First-principles data

Calculations on a Pca2_1 Hf0.5Zr0.5O2 (110) slab in vacuum (8 cation layers) (polar axis c, Hf and Zr in alternate planes, bare) with HSE06 on r2SCAN+rVV10 geometries (remark: this method missed its lab check; the k-mesh can miss a band edge) yield an ionisation potential from the bulk valence band maximum averaged over the two faces of 6.83 eV.